Within r²SCAN, a random mixed crystal of Zr2InN0.75C0.25 in P63/mmc is found to have a mean nearest neighbour distances (Zr–N) of 2.28 Å and a mean nearest neighbour distances (Zr–C) of 2.29 Å.
A random mixed crystal of Tc0.067Si0.933C in F-43m was studied in r²SCAN, where its mean nearest neighbour distances (Si–C) equals 1.89 Å and its mean nearest neighbour distances (Tc–C) equals 2.02 Å.
Within r2SCAN+rVV10, a random alloy of Sc2Te2.25Se0.75 in Fddd is found to have a mean nearest neighbour distances (Sc–Te) of 2.91 Å and a mean nearest neighbour distances (Sc–Se) of 2.74 Å.
Within r2SCAN+rVV10, a random mixed crystal of HfO0.513S1.487 in P-3m1 is found to have a mean nearest neighbour distances (Hf–S) of 2.54 Å and a mean nearest neighbour distances (Hf–O) of 2.10 Å.
Within r2SCAN+U, a random mixed crystal of La2NiPt0.5Ti0.5O6 in P21/c is found to have a mean nearest neighbour distances (Pt–O) of 2.02 Å and a mean nearest neighbour distances (Ti–O) of 1.97 Å.
A random mixed crystal of CuRh0.267Ga0.733O2 in R-3m was studied in r²SCAN, where its mean nearest neighbour distances (Ga–O) equals 1.99 Å and its mean nearest neighbour distances (Rh–O) equals 2.04 Å.
Within r2SCAN+rVV10, a random alloy of Pb0.491Sr0.509S in Fm-3m is found to have a mean nearest neighbour distances (Pb–S) of 3.00 Å and a mean nearest neighbour distances (Sr–S) of 2.99 Å.
A random mixed crystal of TiCrAlC in P63/mmc was studied in r²SCAN, where its mean nearest neighbour distances (Ti–C) equals 2.08 Å and its mean nearest neighbour distances (Cr–C) equals 2.01 Å.
A random mixed crystal of Zr0.5Fe0.5Pt3 in Pm-3m was studied in r²SCAN, where its mean nearest neighbour distances (Fe–Pt) equals 2.78 Å and its mean nearest neighbour distances (Zr–Pt) equals 2.82 Å.
Within r2SCAN+U, a random alloy of V0.375Ge0.625O2 in P42/mnm is found to have a mean nearest neighbour distances (V–O) of 1.92 Å and a mean nearest neighbour distances (Ge–O) of 1.89 Å.
Within r2SCAN+U, a random mixed crystal of Mn0.5Ni0.5O in Fm-3m is found to have a mean nearest neighbour distances (Ni–O) of 2.13 Å and a mean nearest neighbour distances (Mn–O) of 2.19 Å.
Within r²SCAN, a random mixed crystal of Cr0.5Hf0.5N in Fm-3m is found to have a mean nearest neighbour distances (Hf–N) of 2.21 Å and a mean nearest neighbour distances (Cr–N) of 2.16 Å.
Within r2SCAN+rVV10, a random mixed crystal of Sb0.429Bi3.571GeTe7 in P-3m1 is found to have a mean nearest neighbour distances (Bi–Te) of 3.15 Å and a mean nearest neighbour distances (Sb–Te) of 3.11 Å.
A random mixed crystal of Zn0.75Cr0.25Pt3 in Pm-3m was studied in r²SCAN, where its mean nearest neighbour distances (Cr–Pt) equals 2.75 Å and its mean nearest neighbour distances (Zn–Pt) equals 2.76 Å.
Within r²SCAN, a random alloy of Gd2Si0.375Ge0.625O5 in P21/c is found to have a mean nearest neighbour distances (Si–O) of 1.64 Å and a mean nearest neighbour distances (Ge–O) of 1.75 Å.
A random mixed crystal of Pd0.5Mg0.5F2 in P42/mnm was studied in r²SCAN, where its mean nearest neighbour distances (Mg–F) equals 2.02 Å and its mean nearest neighbour distances (Pd–F) equals 2.16 Å.